First-principles data

[B3LYP-D4/C-PCM] second transition state in the aqueous cleavage of the Si-Si bond of SiH(SiH3)F-SiH3 (a cluster model of silicon) by water (helped by NH3), 3 further explicit waters, etchant at 1 mol/L, associative path; at this point: Si-Si breaks and H transfer: Si–Si distance to the leaving group = 3.587 angstrom, imag. freq. (abs. value) = 56 1/cm
[B3LYP-D4/C-PCM] the first intermediate in the aqueous cleavage of the Si-Si bond of Si(OH)-Si at a corner of a ten-atom cage cut from silicon and capped with H, as on a (111) face (a cluster model of silicon) by F⁻ with NH4⁺, 3 further explicit waters, etchant at 1 mol/L, its parts already together, associative path; at this point: adduct: Si–Si distance to the leaving group = 2.503 angstrom, interatomic distance between Si and F in the new bond = 1.832 angstrom, bond angle between the newly attached and departing groups = 175 °
[B3LYP-D4/C-PCM] second transition state in the aqueous cleavage of the Si-Si bond of SiF3-Si(SiH3)(GeH3)2 (a cluster model of SiGe) by F⁻, 3 further explicit waters, etchant at 1 mol/L, associative path; at this point: Si-O forms: Si–Si distance to the leaving group = 2.360 angstrom, imag. freq. (abs. value) = 76 1/cm, internuclear distance of the nascent Si–O bond = 2.655 angstrom, entering group–reaction centre–leaving group angle = 77 °
[B3LYP-D4/C-PCM] the third transition state in the aqueous cleavage of the Si-Si bond of SiH3-SiH3 (a cluster model of silicon) by water, 4 further explicit waters, in pure water, associative path; at this point: 2 H transfers: Si–Si distance to the leaving group = 4.166 angstrom, imag. freq. (abs. value) = 47 1/cm
[B3LYP-D4/C-PCM] first intermediate in the aqueous cleavage of the Si-Si bond of SiH(OSiH3)2-SiH3 (a cluster model of silicon's native oxide) by F⁻ with NH4⁺, 3 further explicit waters, etchant at 1 mol/L, its parts already together, associative path; at this point: adduct: Si–Si distance to the leaving group = 2.355 angstrom, interatomic distance between Si and F in the new bond = 1.797 angstrom, bond angle between the newly attached and departing groups = 88 °
[B3LYP-D4/C-PCM] the third transition state in the aqueous cleavage of the Si-Si bond of SiH3-SiH3 (a cluster model of silicon) by NH2O⁻, 3 further explicit waters, etchant at 1 mol/L, associative path; at this point: H transfer: Si–Si distance to the leaving group = 4.143 angstrom, imag. freq. (abs. value) = 950 1/cm
[ωB97X-D3(BJ)] the gas-phase silylation SiH(N(CH3)2)3 + Si2H6 → CH3N(CH3)SiH(SiH3)N(CH3)CH3 + SiH3N(CH3)2: Si-Si distance (new bond in the first product) = 2.34 Å, Si-Si Mayer bond order (new bond in the first product) = 0.93, Hirshfeld (stockholder) charge on the silicon atom at the site of reaction in the first product = 0.31 e, r(Si–N) for the bond formed in the second product = 1.72 angstrom, Mayer bond order (MBO) of the newly formed Si–N bond in the second product = 1.11, Hirshfeld atomic charge of Si in the second reaction product = 0.34 e
[B3LYP-D4/C-PCM] first transition state in the aqueous cleavage of the Si-Si bond of SiH3-SiH3 (a cluster model of silicon) by OH⁻, 4 further explicit waters, etchant at 1 mol/L, associative path; at this point: Si-O forms: Si–Si distance to the leaving group = 2.339 angstrom, imag. freq. (abs. value) = 106 1/cm, internuclear distance of the nascent Si–O bond = 2.313 angstrom, entering group–reaction centre–leaving group angle = 80 °